Simulation summary

HSE06@PBE gives a (001)-oriented surface of reidite (zirconium orthosilicate) (10.6 Å slab) a calculated smallest direct gap of 6.153 eV.
MS2 gives the (010) surface of Ge2STe (Cm) (8.1 Å film) a calculated smallest direct gap of 1.196 eV.